{"formula": "AuPd2InSn2", "case": "(10-10)-oriented slab, about 12 Å thick (on the ordered crystal's own axes), with Cu for the outermost Sn", "xc": "HSE06", "WF [eV]": 4.5}